Simulation summary

r2SCAN meta-GGA gives CoIr2 (Immm, orthorhombic) a first-neighbor distance r(Ir–Ir) of 2.61 angstrom and a distance between the nearest cobalt and iridium atoms of 2.64 angstrom. r2SCAN meta-GGA predicts that NdCo9Si2 (I41/amd, tetragonal) has a first-neighbor distance r(Co–Co) of 2.35 angstrom, a distance between the nearest cobalt and silicon atoms of 2.36 angstrom and a distance between the nearest neodymium and cobalt atoms of 3.06 angstrom. r2SCAN meta-GGA predicts that CsCe(SeO4)2 (P-3, trigonal) has a distance between the nearest selenium and oxygen atoms of 1.62 angstrom, a distance between the nearest cerium and oxygen atoms of 2.37 angstrom and a distance between the nearest cesium and oxygen atoms of 3.33 angstrom. r2SCAN+rVV10 gives Rb4Pu3SnTe8 (R-3m) a distance between the nearest plutonium and tellurium atoms of 3.12 angstrom, a distance between the nearest tin and tellurium atoms of 3.19 angstrom and a distance between the nearest rubidium and tellurium atoms of 3.60 angstrom. r2SCAN meta-GGA gives Sc3InB4 (Pmmm) a first-neighbor distance r(B–B) of 1.79 angstrom, a distance between the nearest scandium and boron atoms of 2.50 angstrom and a distance between the nearest indium and boron atoms of 2.81 angstrom. r2SCAN meta-GGA gives Ti3NbRh2 (P4/mmm, tetragonal) a distance between the nearest titanium and rhodium atoms of 2.66 angstrom and a distance between the nearest titanium and niobium atoms of 2.78 angstrom. r2SCAN meta-GGA gives InCm2SbO7 (Imma) a distance between the nearest antimony and oxygen atoms of 1.98 angstrom, a distance between the nearest indium and oxygen atoms of 2.14 angstrom and a Cm–O nearest-neighbor distance of 2.27 angstrom. r2SCAN meta-GGA predicts that Co5Ni2Ga (Amm2, orthorhombic) has a first-neighbor distance r(Co–Co) of 2.41 angstrom, a distance between the nearest nickel and gallium atoms of 2.44 angstrom and a distance between the nearest cobalt and nickel atoms of 2.46 angstrom.